Simulation summary

coordination of the NO3⁻ anion to [In(NO3)2(H2O)4]⁺ in water to yield neutral [In(NO3)3(H2O)3] and release one H2O, ligand, in any protonation state: nitrate by r2SCAN-D4/SMD//B3LYP-D4 with 12 explicit outer waters (remark: the same calculation in ωB97M-V/SMD missed its lab check; the method's mean absolute error on like measurements is 1.9 log units; a species may have a lower form) => log10 of the stability constant at 25 °C -0.9